DFT results

Task: estimate the HSE06 hybrid DFT result for the aluminum-zinc pair (Al_{Ga}–Zn_{Ga}) in InGaZnO₄ (indium gallium zinc oxide) (P2/m, #10) (Ga and Zn ordered in rows, charge 0, spin 1/2, about Cs symmetry, nucleus: Al with 5 O at 1.81 to 1.93 Å, part of the defect, 1.84 Å from the atom with the most spin).
Answer: ²⁷Al quadrupolar coupling constant 5.27 MHz, asymmetry parameter η 0.45, Voronoi spin population of the atom -0.011 electrons, Ns↑ − Ns↓ in the atom's PAW sphere -0.003 electrons, p-projected spin magnetization within the atom's PAW sphere -0.006 electrons and d-orbital spin population in the atom's PAW sphere -0.003 electrons

Task: estimate the HSE06 hybrid DFT result for the aluminum-arsenic pair (Al_{Si}–As_{Si}) in alpha-quartz silicon dioxide (charge -1, spin 1/2, about C1 symmetry, nucleus: Al with 4 O at 1.72 to 1.75 Å, part of the defect, 3.15 Å from the atom with the most spin) (remark: this charge is never the stable one).
Answer: ²⁷Al quadrupolar coupling constant 3.51 MHz, asymmetry parameter η 0.70 and Voronoi spin population of the atom 0.001 electrons